gaseous GaEt3, name: triethylgallium (TEGa) by binary-encounter-Bethe (BEB) theory on G0W0 levels//ωB97X-D3(BJ) (remark: not checked against measurements) -> total ionisation cross section σ$_{ion}$ for 70 eV electrons 21.9 Å², total ionisation cross section σ$_{ion}$ for 100 eV electrons 21.2 Å², total ionisation cross section σ$_{ion}$ for 200 eV electrons 16.8 Å², total ionisation cross section σ$_{ion}$ for 500 eV electrons 10.1 Å², total ionisation cross section σ$_{ion}$ for 1000 eV electrons 6.18 Å²